r2SCAN+rVV10 run on β-Si3N4(0001) with 6.0 NH2 and 6.0 NH per nm², band of the Si-N stretch of NH2 bonded to Hf and Si (mixed with the Si-N stretch of NH bonded to Hf and Si; symmetric Si-N stretch of N bonded to Hf and two Si; the higher in wavenumber of 2 such; 2 modes per cell) at the reacting site after the step N-H* + N-HfCl3* → (N)2HfCl2* + HCl (earlier: HfCl4 binds at N-H and loses Cl as HCl), 1.5 nm² cell (remark: not checked against measurements; the product may have lower forms) finished: integrated IR absorption intensity per cell, polarised along the surface normal = 41 km/mol
r2SCAN on HSE06 geometries run on HfSiO4 in I41/amd, Al on Si's site next to B on Si's site, charge -1, spin 1/2, about Cs symmetry, nucleus: Hf with 8 O at 2.07 to 2.31 Å, 2.31 Å from the atom with the most spin finished: local spin population from Voronoi analysis = -0.009 electrons